| formula | symmetry | functional | shear elastic modulus [GPa] | Young's modulus of elasticity [GPa] |
|---|---|---|---|---|
| Ge2Si5H2 | Cm, monoclinic | r2SCAN+D4 | 19 | 46 |